Calculated properties

Compound  Symmetry  Functional  Density of states within about 0.2 eV of the Fermi level [states/eV per atom]  Mean Fermi velocity [10⁵ m/s]  Drude plasma energy (mean over directions) [eV]  Drude plasma energy (in the basal plane) [eV]  Drude plasma energy (along c) [eV]  Resistivity times mean free path, ρλ (mean over directions) [10⁻¹⁶ Ω m²]
AgSb  P-6m2  DFT (r2SCAN)  0.398  11.60  8.281  9.030  6.530  9.015